Computed values

With PBE+D3(BJ), we obtain for Mo2S3Se (space group P2/m) a mean interlayer d-spacing of 6.133 Å.